First-principles data

compound; symmetry; method; result
BaCa2P2; P-3m1, #164; r²SCAN+rVV10; net magnetization 0.00 Bohr magnetons per atom
EuMoN2; R-3m, #166; PBE; volume per atom 12.3 Å3/atom
PdSnF8; I4/mmm, #139; HSE06; theoretical E_gap 2.00 eV
Mn2CoH5O; I4mm, #107; r²SCAN+rVV10; "density 4.45 g/cm³; cohesive energy (E_coh) 3.29 eV atom⁻¹"